compound  system  method  remark  out-of-plane electric field in the film (negative if it opposes the polarization) [MV/cm]
a shorted capacitor of tetragonal (P4mm) PbTiO3 (001) between VN(001) electrodes  16 cation planes thick, ending in TiO2 below and PbO above, rock-salt VN strained to fit the film, abrupt single-domain model, polarized away from the top interface  r²SCAN+rVV10  not checked against measurements; the electrode is strained by up to 5.3%; sensitive to the k-mesh; carriers spilled into the film in r2SCAN+rVV10, so barriers and fields reflect a pinned band edge, not the interface  -0.2